When 5H-BaVO₃ is calculated with SevenNet-0 (machine-learned potential), the volume per atom is 13.5 A^3/atom.

We ran DFT (r2SCAN) on Hg₃Zn₃Se₄Te₂ in Cm (+0.8% biaxial strain in the (100) plane) and found that its volume per atom is 28.2 A^3/atom.

We ran SevenNet-l3i5 (machine-learned potential) on CoGaAl in P42/mmc and found that its Voigt–Reuss–Hill shear modulus is 62.51 GPa, its VRH-averaged elastic modulus E is 161.6 GPa, its c11 is 245.5 GPa, its c12 is 46.61 GPa, its c13 is 78.35 GPa and its c33 is 276.9 GPa.

When CrRhNi₂ in F222 (-1.2% biaxial strain in the (001) plane) is calculated with DFT (PBEsol) (remark: doubtful: it relaxed to a cell whose proportions differ from the given one's by over 8%), the volume per atom is 11.3 A^3/atom.

We ran DFT (r2SCAN) on MnCN₂ in P6₃/mmc (remark: not the ground state) and found that its volume per atom is 11.6 A^3/atom.

When ZrTaNi2Ge4 in P4mm (+2.4% shear strain between [001] and [100]) is calculated with DFT-LDA, the density of states N(E) averaged over approximately EF ± 0.2 eV is 0.764 states/eV per atom.

When Al₃SbAs₂ in P3̄m1 (P-3m1 order with 17% unlike pairs) is calculated with hybrid DFT (HSE06), the computed bandgap energy is 0.00 eV.

We ran DFT-LDA on Ge₂N₂O in Cmc2₁ (-2% uniaxial strain along [010]) and found that its hole effective mass (harmonic mean over directions) is 1.934 m₀, its ΔE vs. the undeformed cell is 2.427 meV per atom and its stress along the uniaxial loading direction (positive for tension) is -2.939 GPa.

We ran DFT (PBEsol) on Ta₈Pb in I4/mmm (remark: without LO-TO splitting) and found that its maximum zone-center phonon frequency (no LO-TO splitting) is 181 cm-1.

We ran DFT (r2SCAN) on ZnO₂ in Pa3̄ (+3% uniaxial strain along [110]) and found that its power reflection coefficient at 589 nm is 11.14 %, its refractive index at 589 nm is 2.002, its Im(ñ) at 589 nm is 0.000, its refractive index at 193 nm is 2.436 and its Im(ñ) at 193 nm is 0.341.

We ran DFT (PBEsol) on Zr3TaMn8 in R3m (spins ferromagnetic) and found that its volume per atom is 13.6 A^3/atom.

We ran DFT (PBEsol) on Mg₃WO₆ in R3 and found that its bulk modulus is 154 GPa.

When HgZn₆Se₇ in R3m is calculated with Stillinger-Weber (force field), the volume per atom is 23.5 A^3/atom.

When Zn₂B₂SiO₇ in P4̄2₁m is calculated with DD-r2SCANH, the computed bandgap energy is 6.87 eV.

We ran DFT (r2SCAN) on Ba₂InP₂ in Cmc2₁ (+1.5% biaxial strain in the (001) plane) and found that its ΔE vs. the undeformed cell is 2.484 meV per atom and its mean in-plane stress σ∥ (positive = tensile) is 0.834 GPa.

We ran DD-RSH-CAM on Ba₂CdAs₂ in Ibam and found that its computed bandgap energy is 1.28 eV.

When Hf₅Ge₃ in P6₃/mcm (at 8 GPa) is calculated with DFT (PBEsol), the volume per atom is 17.6 A^3/atom.

We ran DFT (r2SCAN) on Cs2CuRhF6 in Fm-3m and found that its effective mass of electrons is 1.27 m₀.

We ran DFT (r2SCAN) on Cd₂GeSiAs₄ in P1 (on the lattice of Hg2GeSiAs4) and found that its mean nearest-neighbour distance is 2.428 Å and its mean Cd-site bond distance (CN = 4) is 2.618 Å.

When C₁₄H₁₈Ag₂Cl₄N₂ in C2/m is calculated with HSE06+D3(BJ), the computed smallest direct gap is 1.460 eV.

When Y₂Se₃ in P3̄m1 is calculated with hybrid DFT (HSE06), the computed bandgap energy is 1.79 eV.

We ran LDA (VWN) on Sn in Pm-3m and found that its density of states N(E) averaged over approximately EF ± 0.2 eV is 0.589 states/eV per atom.

We ran r2SCAN+D3(BJ) on Hf₂VS₂Se₄ in P3̄m1 (+1.6% uniaxial strain along [0001], other dimensions held) and found that its mean nearest-neighbour distance is 2.560 Å, its shortest S–neighbor distance in the first coordination shell is 2.526 Å and its longest S bond length in the first coordination shell is 2.526 Å.

We ran ωB97X on Ca₃Lu₃As₂PS₃ in Cm and found that its computed smallest direct gap is 6.310 eV.

We ran WC on Hf₂ZrVO₈ in P4̄2m (remark: doubtful: it includes the strain energy of another functional's geometry) and found that its enthalpy of formation is -3.44 eV/atom.

When AlB2-type BaGa₂ in P6/mmm is calculated with DFT (r2SCAN), the density of states N(E) averaged over approximately EF ± 0.2 eV is 0.553 states/eV per atom and the ⟨vF⟩ is 3.501 10⁵ m/s.

We ran PET-OMat-S (machine-learned potential) on MnNi₂As in P4/mmm (-0.8% biaxial strain in the (001) plane) and found that its ΔE vs. the undeformed cell is 0.703 meV per atom and its mean in-plane stress σ∥ (positive = tensile) is -1.158 GPa.

We ran DFT-LDA on PbHgSe₂ in I4̄2d and found that its enthalpy of formation is -0.17 eV/atom.

When Sr₃Bi₂O₈ in R3̄m is calculated with DFT (r2SCAN), the enthalpy of formation is -1.92 eV/atom.

When BiAsTe₃ in R3m is calculated with rVV10, the enthalpy of formation is -0.09 eV/atom.

When InAlO3 in R3c is calculated with DFT (r2SCAN) (remark: doubtful: two programs disagree under PBEsol), the extraordinary minus ordinary refractive index is -0.060.

We ran hybrid DFT (HSE06) on MnPdSeS₃ in Cm and found that its magnetic moment per atom is 0.50 Bohr magnetons per atom.